DFT results

At the HSEsol level, Pd₂Au in #139 shows a density of states within about 0.4 eV of the Fermi energy of 0.695 states/eV per atom.

According to r2SCAN, LaZnIn in P63mc has a density of states within about 0.4 eV of the Fermi energy of 0.252 states/eV per atom.

According to LDA, a (1 1 0)-oriented TaPt surface in #129 (9.4 Å film) has an E_vac − EF of 4.65 eV.

According to r2SCAN, a (1 0 0)-oriented TaCo₃ surface in #139 (3.6 Å film) has a net magnetic moment μ of 1.10 μ_B/atom.